Simulation summary

| compound | symmetry | functional | remark | formation energy from the elements [eV/atom] | observed |
|---|---|---|---|---|---|
| CdMn2Te3 | P3m1 | DFT-PBE | - | -0.17 | - |
| monoclinic TaSi$_3$C$_2$Ge$_2$ | Pm, No. 6 | PET-OMat-S (machine-learned potential) | - | 0.12 | - |
| rhombohedral Sc$_2$Nb$_2$CN$_3$ | R$\bar{3}$m, No. 166 | PET-MAD-S 1.6 (machine-learned potential) | - | -1.34 | - |
| orthorhombic Re$_2$FeCu | Pmm2, No. 25 | MACE-MPA-0 (machine-learned potential) | - | 0.23 | - |
| orthorhombic Bi$_4$O$_4$TeSe | Cmmm, No. 65 | LAK | doubtful: it includes the strain energy of another functional's geometry | -0.99 | - |
| hexagonal WAsBr | P$\bar{6}$m2, No. 187 | rev-vdW-DF2 | - | 0.15 | - |
| hexagonal Gd$_3$SnGe$_4$ | P$\bar{6}$2c, No. 190 | PBE+U | - | -0.65 | - |
| tetragonal Hf$_2$Rh$_3$Pt$_3$B$_2$ | P4mm, No. 99 | MACE-MPA-0 (machine-learned potential) | - | -0.67 | - |
| Hf4NbN5 | I4/mmm | LAK | doubtful: it includes the strain energy of another functional's geometry | -1.64 | - |
| Na6BiAs | P4/mmm | MACE-MPA-0 (machine-learned potential) | - | -0.35 | - |
| TiRuIr2O8 | Pmmm | DFT-PBE | - | -1.37 | - |
| hexagonal ScCl$_3$ | P6$_3$/m, No. 176 | MACE-MPA-0 (machine-learned potential) | doubtful: it relaxed to a cell whose proportions differ from the given one's by over 8% | -2.19 | ScCl3 (R-3): formation enthalpy -220.8 kcal/mol (298 K) |
| monoclinic BaPd$_2$As$_2$ | C2/m, No. 12 | DFT-PBE | - | -0.74 | - |
| cubic VWFe$_{21}$C$_6$ | F$\bar{4}$3m, No. 216 | DFT-PBE | - | -0.01 | - |
| trigonal Ba$_3$Nb$_2$CrO$_9$ | P$\bar{3}$m1, No. 164 | PBE+U | - | -3.13 | - |
| tetragonal CaAuNiP$_2$ | I$\bar{4}$m2, No. 119 | DFT-PBE | doubtful: it includes the strain energy of another functional's geometry | -0.52 | - |